Simulation summary

We ran DFT-HSE06 on Fe in an interstitial position in beta-silicon nitride (space group P6$_{3}$/m, No. 176) (charge +1, spin 3/2, about S6 symmetry, nucleus: N with 3 Si at 1.75 to 1.76 Å, 2.44 Å from the atom with the most spin, mean of 6 alike) and found that its a$_{iso}$(¹⁴N) is 2.40 MHz, its axial part b of the ¹⁴N hyperfine interaction (A∥ = a$_{iso}$ + 2b) is 0.62 MHz, its ¹⁴N nuclear quadrupole coupling constant is -1.58 MHz, its EFG asymmetry (V$_{xx}$ − V$_{yy}$)/V$_{zz}$ is 0.16, its site spin magnetisation (Voronoi-cell integration) is 0.016 electrons and its l = 0 projected spin population in the atom's PAW sphere is 0.002 electrons.